First-principles data

Q: What does DD-RSH-CAM give for Ni on Bi's site in rhombohedral Bi2Se3 (R-3m) (remark: this charge state isn't settled)?
A: The nearest-neighbour Ni–Se distance, charge state -1 is 2.64 Å and the displacement of Ni from the lattice site in charge state -1 is 0.20 Å.